DFT results

Ca2LaZn2Ga2 (space group R-3m)
functional: PBEsol
lowest Γ-point phonon frequency excluding acoustic modes (imaginary reported as negative): 67.78 cm⁻¹

NiCu5Al4 (space group Cm)
functional: PBEsol
lowest Γ-point phonon frequency excluding acoustic modes (imaginary reported as negative): 97.88 cm⁻¹

RhPtPd4 (space group C2/m)
functional: PBEsol
lowest Γ-point phonon frequency excluding acoustic modes (imaginary reported as negative): 63.87 cm⁻¹

FeCo2Pt (space group I-4m2)
functional: PET-OMat-S (machine-learned potential)
lowest Γ-point phonon frequency excluding acoustic modes (imaginary reported as negative): 125.7 cm⁻¹

CoNiCu3 (space group I4mm)
functional: PBEsol
lowest Γ-point phonon frequency excluding acoustic modes (imaginary reported as negative): 114.2 cm⁻¹

KSnFI2 (space group P21/m)
functional: rVV10
lowest Γ-point phonon frequency excluding acoustic modes (imaginary reported as negative): 32.63 cm⁻¹

Ta4Al5 (space group I4/mmm)
functional: SevenNet-l3i5 (machine-learned potential)
lowest Γ-point phonon frequency excluding acoustic modes (imaginary reported as negative): 88.12 cm⁻¹

FeZn2 (space group I41/amd)
functional: r2SCAN
lowest Γ-point phonon frequency excluding acoustic modes (imaginary reported as negative): 93.83 cm⁻¹

La3RhPt2Sn3 (space group P-62m)
functional: PET-MAD-S 1.6 (machine-learned potential)
lowest Γ-point phonon frequency excluding acoustic modes (imaginary reported as negative): 68.42 cm⁻¹

TaNbInC (space group P-6m2)
functional: PET-OMat-S (machine-learned potential)
lowest Γ-point phonon frequency excluding acoustic modes (imaginary reported as negative): 59.14 cm⁻¹

Ru2CoAl3 (space group P4/nmm)
functional: PBEsol
lowest Γ-point phonon frequency excluding acoustic modes (imaginary reported as negative): 116.1 cm⁻¹

UAu2Al2 (space group Cmme)
functional: SevenNet-0 (machine-learned potential)
remark: not the ground state
lowest Γ-point phonon frequency excluding acoustic modes (imaginary reported as negative): 37.32 cm⁻¹

Cd4ZnS5 (space group Imm2)
functional: PET-OMAD-S (machine-learned potential)
lowest Γ-point phonon frequency excluding acoustic modes (imaginary reported as negative): 41.80 cm⁻¹

YHfNi2Al4 (space group Amm2)
functional: PBEsol
lowest Γ-point phonon frequency excluding acoustic modes (imaginary reported as negative): 113.2 cm⁻¹

CsRb3Au4 (space group R-3m)
functional: PBEsol
lowest Γ-point phonon frequency excluding acoustic modes (imaginary reported as negative): 25.21 cm⁻¹

Ag2Te2Se (space group C2/m)
functional: MACE-MPA-0 (machine-learned potential)
lowest Γ-point phonon frequency excluding acoustic modes (imaginary reported as negative): -34.08 cm⁻¹